{"formula": "Ca7Nb2O12", "sg": "R32", "case": "(01-12) surface", "xc": "DFT-r2SCAN", "remark": "on (01−12), next to Ca and O", "E_FS(H2 dissociation, adjacent fragments, r²SCAN) [eV]": -0.45}
{"formula": "orthorhombic CaIr2NaO6", "sg": "#59", "case": "(0 0 1) facet", "xc": "DFT-r2SCAN", "remark": "on (001), next to O", "E_FS(H2 dissociation, adjacent fragments, r²SCAN) [eV]": -1.18}
{"formula": "cubic CNi3Zn", "sg": "#221", "case": "(1 0 0) facet", "xc": "DFT-r2SCAN", "remark": "on the NiZn side of (100), next to Ni and Zn", "E_FS(H2 dissociation, adjacent fragments, r²SCAN) [eV]": -0.60}
{"formula": "cubic Cu2NiSn", "sg": "#216", "case": "(1 1 0) facet", "xc": "DFT-r2SCAN", "remark": "on (110), next to Cu and Ni", "E_FS(H2 dissociation, adjacent fragments, r²SCAN) [eV]": -0.50}
{"formula": "rhombohedral As8In2Th9", "sg": "#166", "case": "(10-119) facet", "xc": "DFT-r2SCAN", "remark": "on (1 0 −1 19), next to In and Th", "E_FS(H2 dissociation, adjacent fragments, r²SCAN) [eV]": -0.53}
{"formula": "cubic AlIn7Sb8", "sg": "#216", "case": "(1 1 0) facet", "xc": "DFT-r2SCAN", "remark": "on the In3AlSb4 side of (110), nearest to Al and Sb", "E_FS(H2 dissociation, adjacent fragments, r²SCAN) [eV]": 0.24}
{"formula": "double perovskite NdO6Sr2Ta", "case": "(1 0 0) facet", "xc": "DFT-r2SCAN", "remark": "on (100), next to Nd and O", "E_FS(H2 dissociation, adjacent fragments, r²SCAN) [eV]": -0.52}
{"formula": "tetragonal AuMg2RhSb2", "sg": "#122", "case": "(1 1 0) facet", "xc": "DFT-r2SCAN", "remark": "on (110), next to Rh", "E_FS(H2 dissociation, adjacent fragments, r²SCAN) [eV]": -0.58}
{"formula": "orthorhombic BaIr3O6", "sg": "#63", "case": "(0 0 1) facet", "xc": "DFT-r2SCAN", "remark": "on (001), nearest to Ba and O", "E_FS(H2 dissociation, adjacent fragments, r²SCAN) [eV]": 0.55}
{"formula": "Th2GeSe", "sg": "I41/amd", "case": "(100) surface", "xc": "DFT-r2SCAN", "remark": "on (100), next to Th", "E_FS(H2 dissociation, adjacent fragments, r²SCAN) [eV]": 0.07}
{"formula": "Y6PtTe5", "sg": "P-3m1", "case": "(01-14) surface", "xc": "DFT-r2SCAN", "remark": "on (01−14), next to Pt and Y", "E_FS(H2 dissociation, adjacent fragments, r²SCAN) [eV]": -0.89}
{"formula": "Y3Bi2O", "sg": "P4/nmm", "case": "(001) surface", "xc": "DFT-r2SCAN", "remark": "on (001), next to Y", "E_FS(H2 dissociation, adjacent fragments, r²SCAN) [eV]": 0.63}
{"formula": "Mg2Pt2SbTe", "sg": "P-4m2", "case": "(112) surface", "xc": "DFT-r2SCAN", "remark": "on (112), next to Mg and Pt", "E_FS(H2 dissociation, adjacent fragments, r²SCAN) [eV]": -0.62}
{"formula": "tetragonal CdMgTe2", "sg": "#115", "case": "(1 1 2) facet", "xc": "DFT-r2SCAN", "remark": "on (112), next to Cd, Mg and Te", "E_FS(H2 dissociation, adjacent fragments, r²SCAN) [eV]": 1.00}
{"formula": "tetragonal BaCuFSe", "sg": "#129", "case": "(1 0 2) facet", "xc": "DFT-r2SCAN", "remark": "on (102), next to Cu and Se", "E_FS(H2 dissociation, adjacent fragments, r²SCAN) [eV]": 1.63}
{"formula": "monoclinic OsSbTe", "sg": "#14", "case": "(1 0 0) facet", "xc": "DFT-r2SCAN", "remark": "on (100), next to Os", "E_FS(H2 dissociation, adjacent fragments, r²SCAN) [eV]": -0.89}
{"formula": "rhombohedral CNTh2", "sg": "#166", "case": "(10-14) facet", "xc": "DFT-r2SCAN", "remark": "on (10−14), next to C and Th", "E_FS(H2 dissociation, adjacent fragments, r²SCAN) [eV]": -0.87}
{"formula": "trigonal N4O2Ti9", "sg": "#165", "case": "(11-23) facet", "xc": "DFT-r2SCAN", "remark": "on (11−23), next to Ti", "E_FS(H2 dissociation, adjacent fragments, r²SCAN) [eV]": -2.02}
{"formula": "tetragonal FePt2Zn", "sg": "#139", "case": "(1 1 2) facet", "xc": "DFT-r2SCAN", "remark": "on (112), next to Pt", "E_FS(H2 dissociation, adjacent fragments, r²SCAN) [eV]": -0.67}
{"formula": "rhombohedral HfMnO3", "sg": "#148", "case": "(01-12) facet", "xc": "DFT-r2SCAN", "remark": "on (01−12), next to Hf and O", "E_FS(H2 dissociation, adjacent fragments, r²SCAN) [eV]": -0.27}
{"formula": "tetragonal Bi2NaTi2W4", "sg": "#139", "case": "(0 0 1) facet", "xc": "DFT-r2SCAN", "remark": "on (001), next to Na", "E_FS(H2 dissociation, adjacent fragments, r²SCAN) [eV]": 1.18}
{"formula": "tetragonal Ga2Mg4N", "sg": "#141", "case": "(0 0 1) facet", "xc": "DFT-r2SCAN", "remark": "on the Mg2N side of (001), next to Mg and N", "E_FS(H2 dissociation, adjacent fragments, r²SCAN) [eV]": -0.63}
{"formula": "Ir7CuGe8", "sg": "Pm", "case": "(021) surface", "xc": "DFT-r2SCAN", "remark": "on the first side of (021), next to Ir", "E_FS(H2 dissociation, adjacent fragments, r²SCAN) [eV]": -0.34}
{"formula": "Ba3O2Te", "sg": "Cmcm", "case": "(010) surface", "xc": "DFT-r2SCAN", "remark": "on (010), nearest to O", "E_FS(H2 dissociation, adjacent fragments, r²SCAN) [eV]": -0.01}
{"formula": "orthorhombic HfSn2", "sg": "#70", "case": "(3 1 1) facet", "xc": "DFT-r2SCAN", "remark": "on (311), next to Hf and Sn", "E_FS(H2 dissociation, adjacent fragments, r²SCAN) [eV]": -0.13}
{"formula": "trigonal La6SiTe5", "sg": "#164", "case": "(01-14) facet", "xc": "DFT-r2SCAN", "remark": "on (01−14), next to La and Si", "E_FS(H2 dissociation, adjacent fragments, r²SCAN) [eV]": -0.55}
{"formula": "rhombohedral Cu2GeNi2Zn3", "sg": "#166", "case": "(01-18) facet", "xc": "DFT-r2SCAN", "remark": "on (01−18), next to Cu and Ni", "E_FS(H2 dissociation, adjacent fragments, r²SCAN) [eV]": -0.16}
{"formula": "trigonal MgNi2Si2", "sg": "#164", "case": "(11-20) facet", "xc": "DFT-r2SCAN", "remark": "on (11−20), next to Mg and Ni", "E_FS(H2 dissociation, adjacent fragments, r²SCAN) [eV]": -0.36}
{"formula": "monoclinic Mg2Na3O6Sb", "sg": "#12", "case": "(1 3 1) facet", "xc": "DFT-r2SCAN", "remark": "on (131), nearest to Na and O", "E_FS(H2 dissociation, adjacent fragments, r²SCAN) [eV]": 0.26}
{"formula": "tetragonal Bi2Fe3Ir3Ti6V4", "sg": "#119", "case": "(0 0 1) facet", "xc": "DFT-r2SCAN", "remark": "on (001), next to Ti and V", "E_FS(H2 dissociation, adjacent fragments, r²SCAN) [eV]": 0.60}
{"formula": "Ca4Y7Bi4NbS8", "sg": "P3m1", "case": "(01-11) surface", "xc": "DFT-r2SCAN", "remark": "on the Ca2Y3Bi2S4 side of (01−11), next to Ca and Nb", "E_FS(H2 dissociation, adjacent fragments, r²SCAN) [eV]": -0.14}
{"formula": "rhombohedral Hg2Ir3Sc4", "sg": "#166", "case": "(0001) facet", "xc": "DFT-r2SCAN", "remark": "on (0001), nearest to Hg and Ir", "E_FS(H2 dissociation, adjacent fragments, r²SCAN) [eV]": -0.58}